First-principles data

OH-terminated a-InGaZnO4 with 3.4 HCl/nm² adsorbed (rearranged structure), removal of one surface atom as H2O(g), 1.16 nm² cell
functional: RPBE//r²SCAN+rVV10
remark: not checked against measurements; a rebuilt layer, which a real surface needn't reach; an upper bound; one patch of a glass that a learned potential made
removal energy (at the easiest site found, with any ligands taken from the surface): 0.68 eV